Bi2MnPdO6 (space group R3) by r²SCAN+U and HSE06 (remark: signs depend on the cell's orientation) -> piezoelectric constant d11 -8.2 pC/N, piezoelectric constant d14 -2.2 pC/N, piezoelectric constant d15 37.0 pC/N, piezoelectric constant d22 19.1 pC/N, piezoelectric constant d31 2.1 pC/N, piezoelectric constant d33 17.0 pC/N
ordered Mg0.5Hg0.5Se (space group Cm, monoclinic) by r²SCAN+rVV10 and r²SCAN (remark: signs depend on the cell's orientation) -> piezoelectric constant d11 -6.4 pC/N, piezoelectric constant d12 4.5 pC/N, piezoelectric constant d13 2.5 pC/N, piezoelectric constant d15 -8.1 pC/N, piezoelectric constant d24 11.2 pC/N, piezoelectric constant d26 7.7 pC/N